| Crystal | Space group | System | Theory | Remark | Conduction-band effective mass [m₀] |
|---|---|---|---|---|---|
| CaZrO$_{3}$ | #63 | - | r2SCAN+D3(BJ) | - | 0.80 |
| ordered InCl$_{0.6}$I$_{0.4}$ | #12 | - | r2SCAN | - | 0.30 |
| FrCuO | #63 | - | PBEsol | - | 0.58 |
| ordered In$_{0.25}$Al$_{0.75}$As$_{0.75}$Sb$_{0.25}$ | #156 | - | r2SCAN+rVV10+SOC | - | 0.11 |
| HgTeCl | P-1 | sheet, 3 layers | r2SCAN+D3(BJ) | - | 0.21 |
| Y$_{2}$NiZnO$_{6}$ | #148 | - | r2SCAN+rVV10 | - | 2.30 |
| LuS2 | C2/m | - | PBEsol | - | 0.36 |
| Rb$_{2}$KRhCl$_{6}$ | #164 | - | r2SCAN | doubtful | 1.59 |
| LaH$_{2}$I | #166 | two-dimensional crystal, number of layers: 1 | MGGAC | - | 1.29 |
| Mg2GeO4 | Fd-3m | - | vdW-DF-C09 | - | 0.30 |
| Ba$_{2}$Bi$_{2}$O$_{2}$Te$_{3}$ | #12 | - | r2SCAN+D3(BJ) | doubtful | 0.29 |
| NaLiZnO$_{2}$ | #12 | - | r2SCAN+D3(BJ) | - | 0.39 |